{"compound": "hexagonal Ba4OI3Cl3", "space_group": "P6_3mc, no. 186", "method": "r²SCAN+rVV10", "remark": "without LO-TO splitting", "highest zone-center phonon frequency [cm-1]": 315}
{"compound": "LiAcMo3O8", "space_group": "P3m1", "method": "r²SCAN+U", "volume [Å³/atom]": 12.8}
{"compound": "CdBrF", "space_group": "P4/nmm", "method": "r²SCAN+rVV10", "static dielectric constant": 16.7}
{"compound": "tetragonal NiNa2F5", "space_group": "P4/m, no. 83", "method": "r²SCAN+U", "calculated least direct gap [eV]": 1.82}
{"compound": "NaCl-type sodium iodide", "lab value": "density = 3.667 g/cm³, cohesive energy = 121 kcal/mol (heat of vaporization)", "method": "r²SCAN+rVV10", "density [g/cm³]": 3.80, "energy above competing phases [meV/atom]": -795, "cohesive energy [eV/atom]": 2.77}
{"compound": "cubic GaRhReV", "space_group": "F-43m, no. 216", "method": "r2SCAN", "phonon-limited resistivity at 300 K [μΩ cm]": 47.5}
{"compound": "tetragonal AlTc", "space_group": "P4/mmm, no. 123", "method": "r2SCAN", "largest atomic moment [μB]": 0.65, "magnetisation [T]": 0.00, "size of the spin polarisation at Fermi level [%]": 0.0, "lead of parallel spins over the best other order [meV per magnetic atom]": -16.3}
{"compound": "N2S3O", "space_group": "Cc", "method": "r²SCAN+D4", "net magnetic moment [μB/atom]": 0.00}
{"compound": "rhombohedral SnCa2I6", "space_group": "R-3, no. 148", "method": "r²SCAN+rVV10", "net magnetic moment [μB/atom]": 0.00}
{"compound": "orthorhombic NbAuK2O4", "space_group": "Amm2, no. 38", "method": "at 0 K, r²SCAN+rVV10", "largest clamped Pockels coefficient r [pm/V]": 62.38, "largest clamped n³r [pm/V]": 564.8, "clamped n³r over the permittivity along the field in the best direction [pm/V]": 10.63}
{"compound": "monoclinic InTlCl2", "space_group": "C2/m, no. 12", "method": "vdW-DF-cx", "density [g/cm³]": 5.63}
{"compound": "rhombohedral HoNa3Cl6", "space_group": "R3, no. 146", "method": "r2SCAN", "electronic permittivity": 2.55, "lowest optical vibration at Γ [cm⁻¹]": 78, "highest vibration at Γ, with the longitudinal shift [cm⁻¹]": 280, "mean frequency of the polar vibrations [cm⁻¹]": 138}
{"compound": "triclinic CdKGeAs2", "space_group": "P-1, no. 2", "method": "r²SCAN+rVV10", "density-of-states mass of the electrons [mₑ]": 0.63, "electron mass in the lightest direction [mₑ]": 0.25, "electron mass in the heaviest direction [mₑ]": 1.46, "electrons' distance to the next band at their edge [eV]": 0.51, "density-of-states mass of the holes [mₑ]": 2.42, "hole mass in the lightest direction [mₑ]": 0.37}
{"compound": "rhombohedral cesium dichloroiodide", "space_group": "R-3m, no. 166", "method": "r²SCAN+rVV10", "field gradient Vzz at I [10²¹ V/m²]": 176.03, "asymmetry η of the gradient at I": 0.00, "frequency of ¹²⁷I's highest NQR line [MHz]": 878.5}
{"compound": "tetragonal GaNaSi", "space_group": "P4/nmm, no. 129", "method": "r2SCAN", "volume [Å³/atom]": 20.7}
{"compound": "rhombohedral Nb2Na2TeS3", "space_group": "R3m, no. 160", "method": "HSE06", "calculated band gap [eV]": 0.79}